Simulation summary

orthorhombic PtRuMn2P2 [Pmn21, #31], substitutional cobalt impurity at the manganese site (Co_Mn) (3-fold site), doped with 12.5% cobalt by PBEsol -> density of states within about 0.4 eV of the Fermi energy 0.506 states/eV per atom, electron spin polarization in an energy window around E_F -27.00 %, total spin magnetic moment of the cell 22.04 μ_B, largest local magnetic moment (spin contribution) 2.951 μ_B